Computed values

Q: What does DFT-r2SCAN give for CaRuIn₄ in Pmma, #51?
A: The plasma frequency is 3.32 eV, the rms band velocity at the Fermi level is 4.08 ×10⁵ m/s, the product of resistivity and mean free path is 20.1 ×10⁻¹⁶ Ω m², the minimum plasma energy ħω_p is 2.55 eV, the largest principal plasma frequency is 4.09 eV and the ρλ product along the best axis is 14.2 ×10⁻¹⁶ Ω m².

Q: What does r²SCAN+rVV10 give for CsCuUS₄ in P2₁/m, #11?
A: The plasma frequency is 2.21 eV, the rms band velocity at the Fermi level is 3.73 ×10⁵ m/s, the product of resistivity and mean free path is 62.5 ×10⁻¹⁶ Ω m², the minimum plasma energy ħω_p is 0.05 eV, the largest principal plasma frequency is 3.80 eV and the ρλ product along the best axis is 22.6 ×10⁻¹⁶ Ω m².

Task: estimate the r²SCAN+rVV10 result for Th₃Bi₂N₂ in C2/m, #12.
Answer: plasma frequency 0.54 eV, rms band velocity at the Fermi level 3.30 ×10⁵ m/s, product of resistivity and mean free path 578 ×10⁻¹⁶ Ω m², minimum plasma energy ħω_p 0.20 eV, largest principal plasma frequency 0.75 eV and ρλ product along the best axis 322 ×10⁻¹⁶ Ω m²

Q: What does DFT-r2SCAN give for ScRhCuGa in F-43m?
A: The plasma frequency is 5.61 eV, the rms band velocity at the Fermi level is 5.80 ×10⁵ m/s and the product of resistivity and mean free path is 9.26 ×10⁻¹⁶ Ω m².

Task: estimate the DFT-r2SCAN result for Sc₂NbC₂ in C2/c, #15.
Answer: plasma frequency 2.63 eV, rms band velocity at the Fermi level 3.36 ×10⁵ m/s, product of resistivity and mean free path 25.2 ×10⁻¹⁶ Ω m², minimum plasma energy ħω_p 2.08 eV, largest principal plasma frequency 3.12 eV and ρλ product along the best axis 18.3 ×10⁻¹⁶ Ω m²

Task: estimate the DFT-r2SCAN result for Nb₄CoGa in P4/mcc, #124.
Answer: plasma frequency 2.52 eV, rms band velocity at the Fermi level 2.13 ×10⁵ m/s, product of resistivity and mean free path 19.0 ×10⁻¹⁶ Ω m², minimum plasma energy ħω_p 2.44 eV, largest principal plasma frequency 2.56 eV and ρλ product along the best axis 18.8 ×10⁻¹⁶ Ω m²

Task: estimate the DFT-r2SCAN result for Ca₂AuGa₃Al₄ in P4̄m2, #115.
Answer: plasma frequency 4.31 eV, rms band velocity at the Fermi level 7.93 ×10⁵ m/s, product of resistivity and mean free path 22.7 ×10⁻¹⁶ Ω m², minimum plasma energy ħω_p 1.80 eV, largest principal plasma frequency 5.12 eV and ρλ product along the best axis 16.5 ×10⁻¹⁶ Ω m²

Task: estimate the DFT-r2SCAN result for LaCuAs₂ in Fmm2, #42.
Answer: plasma frequency 3.55 eV, rms band velocity at the Fermi level 7.92 ×10⁵ m/s, product of resistivity and mean free path 34.2 ×10⁻¹⁶ Ω m², minimum plasma energy ħω_p 0.80 eV, largest principal plasma frequency 5.61 eV and ρλ product along the best axis 15.2 ×10⁻¹⁶ Ω m²

Q: What does DFT-r2SCAN give for Y2Pd5Zn2In in P4/mbm?
A: The plasma frequency is 3.79 eV, the rms band velocity at the Fermi level is 4.71 ×10⁵ m/s, the product of resistivity and mean free path is 17.4 ×10⁻¹⁶ Ω m², the minimum plasma energy ħω_p is 2.99 eV, the largest principal plasma frequency is 5.02 eV and the ρλ product along the best axis is 9.79 ×10⁻¹⁶ Ω m².

Q: What does DFT-r2SCAN give for PdPtCu₄ in Cmcm, #63?
A: The plasma frequency is 5.33 eV, the rms band velocity at the Fermi level is 6.66 ×10⁵ m/s, the product of resistivity and mean free path is 12.6 ×10⁻¹⁶ Ω m², the minimum plasma energy ħω_p is 5.00 eV, the largest principal plasma frequency is 5.78 eV and the ρλ product along the best axis is 10.8 ×10⁻¹⁶ Ω m².

Task: estimate the DFT-r2SCAN result for TiCuAu in I4mm, #107.
Answer: plasma frequency 2.58 eV, rms band velocity at the Fermi level 3.29 ×10⁵ m/s, product of resistivity and mean free path 25.0 ×10⁻¹⁶ Ω m², minimum plasma energy ħω_p 1.68 eV, largest principal plasma frequency 2.93 eV and ρλ product along the best axis 19.1 ×10⁻¹⁶ Ω m²

Q: What does DFT-r2SCAN give for SrAu in Pnma?
A: The plasma frequency is 3.53 eV, the rms band velocity at the Fermi level is 5.34 ×10⁵ m/s, the product of resistivity and mean free path is 22.4 ×10⁻¹⁶ Ω m², the minimum plasma energy ħω_p is 3.07 eV, the largest principal plasma frequency is 3.88 eV and the ρλ product along the best axis is 18.5 ×10⁻¹⁶ Ω m².

Task: estimate the DFT-r2SCAN result for YScRh2Ga4 in Amm2.
Answer: plasma frequency 4.69 eV, rms band velocity at the Fermi level 4.95 ×10⁵ m/s, product of resistivity and mean free path 11.9 ×10⁻¹⁶ Ω m², minimum plasma energy ħω_p 4.26 eV, largest principal plasma frequency 5.26 eV and ρλ product along the best axis 9.89 ×10⁻¹⁶ Ω m²

Task: estimate the DFT-r2SCAN result for Ba₃Rh₂IrO₉ in R3̄m, #166.
Answer: plasma frequency 0.91 eV, rms band velocity at the Fermi level 1.02 ×10⁵ m/s, product of resistivity and mean free path 64.4 ×10⁻¹⁶ Ω m², minimum plasma energy ħω_p 0.90 eV, largest principal plasma frequency 0.92 eV and ρλ product along the best axis 63.5 ×10⁻¹⁶ Ω m²

Q: What does DFT-r2SCAN give for Ta₃GaN in Cmcm, #63?
A: The plasma frequency is 3.83 eV, the rms band velocity at the Fermi level is 4.61 ×10⁵ m/s, the product of resistivity and mean free path is 17.5 ×10⁻¹⁶ Ω m², the minimum plasma energy ħω_p is 2.53 eV, the largest principal plasma frequency is 4.98 eV and the ρλ product along the best axis is 11.4 ×10⁻¹⁶ Ω m².

Task: estimate the r²SCAN+rVV10 result for La₄SnSbSe₂ in P2/m, #10.
Answer: plasma frequency 3.07 eV, rms band velocity at the Fermi level 6.17 ×10⁵ m/s, product of resistivity and mean free path 32.2 ×10⁻¹⁶ Ω m², minimum plasma energy ħω_p 3.05 eV, largest principal plasma frequency 3.09 eV and ρλ product along the best axis 31.7 ×10⁻¹⁶ Ω m²

Q: What does DFT-r2SCAN give for Mg₂NbIr₂ in Cmmm, #65?
A: The plasma frequency is 5.11 eV, the rms band velocity at the Fermi level is 5.68 ×10⁵ m/s, the product of resistivity and mean free path is 11.6 ×10⁻¹⁶ Ω m², the minimum plasma energy ħω_p is 4.81 eV, the largest principal plasma frequency is 5.46 eV and the ρλ product along the best axis is 10.7 ×10⁻¹⁶ Ω m².

Q: What does DFT-r2SCAN give for Li₂ScNpS₄ in P2/m, #10?
A: The plasma frequency is 0.30 eV, the rms band velocity at the Fermi level is 1.89 ×10⁵ m/s, the minimum plasma energy ħω_p is 0.16 eV, the largest principal plasma frequency is 0.44 eV, the ρλ product along the best axis is 571 ×10⁻¹⁶ Ω m² and the current spin polarisation P is 100 %.

Task: estimate the r²SCAN+rVV10 result for Rb₃AcTh₂Te₆ in C2/m, #12.
Answer: plasma frequency 2.03 eV, rms band velocity at the Fermi level 3.26 ×10⁵ m/s, product of resistivity and mean free path 39.9 ×10⁻¹⁶ Ω m², minimum plasma energy ħω_p 1.07 eV, largest principal plasma frequency 2.40 eV and ρλ product along the best axis 28.5 ×10⁻¹⁶ Ω m²

Q: What does r²SCAN+rVV10 give for Hf₃Se₂ in I4/mmm, #139?
A: The plasma frequency is 3.60 eV, the rms band velocity at the Fermi level is 5.89 ×10⁵ m/s, the product of resistivity and mean free path is 23.0 ×10⁻¹⁶ Ω m², the minimum plasma energy ħω_p is 1.42 eV, the largest principal plasma frequency is 4.29 eV and the ρλ product along the best axis is 16.3 ×10⁻¹⁶ Ω m².

Task: estimate the DFT-r2SCAN result for Sc2Pt4GaAl in P-3m1.
Answer: plasma frequency 4.73 eV, rms band velocity at the Fermi level 4.76 ×10⁵ m/s, product of resistivity and mean free path 12.4 ×10⁻¹⁶ Ω m², minimum plasma energy ħω_p 3.75 eV, largest principal plasma frequency 5.15 eV and ρλ product along the best axis 10.7 ×10⁻¹⁶ Ω m²

Task: estimate the DFT-r2SCAN result for Y₃PdSn₃Ge₂ in P6̄2m, #189.
Answer: plasma frequency 3.77 eV, rms band velocity at the Fermi level 4.83 ×10⁵ m/s, product of resistivity and mean free path 18.3 ×10⁻¹⁶ Ω m², minimum plasma energy ħω_p 2.79 eV, largest principal plasma frequency 4.18 eV and ρλ product along the best axis 15.3 ×10⁻¹⁶ Ω m²

Q: What does DFT-r2SCAN give for LaMgNi₈B₂ in P6/mmm, #191?
A: The plasma frequency is 2.92 eV, the rms band velocity at the Fermi level is 3.93 ×10⁵ m/s, the product of resistivity and mean free path is 23.4 ×10⁻¹⁶ Ω m², the minimum plasma energy ħω_p is 2.13 eV, the largest principal plasma frequency is 4.07 eV and the ρλ product along the best axis is 12.2 ×10⁻¹⁶ Ω m².

Q: What does DFT-r2SCAN give for Cu₂NiSn in P4/mmm, #123?
A: The plasma frequency is 7.07 eV, the rms band velocity at the Fermi level is 7.95 ×10⁵ m/s, the product of resistivity and mean free path is 7.97 ×10⁻¹⁶ Ω m², the minimum plasma energy ħω_p is 6.39 eV, the largest principal plasma frequency is 7.38 eV and the ρλ product along the best axis is 7.69 ×10⁻¹⁶ Ω m².